With DFT-PBEsol, we obtain for the (010) surface plane of barium metatantalate (BaTa₂O₆) [C2/m] (7.8-Å-thick slab) a surface energy per unit area of 0.8 J/m².

With DFT-r2SCAN, we obtain for Cu-site vanadium in cupric oxide (CuO) [P4₂/mmc] (1 of 16 replaced) (remark: doubtful: the cells may be in different spin or electronic states, so their differences needn't come from the stated change) a lattice constant a of 2.886 Å, a lattice constant c of 5.197 Å, an average bond length at the dopant site (4 nearest neighbors) of 1.912 Å and an atomic volume change ΔΩ/Ω0 of 0.844 %.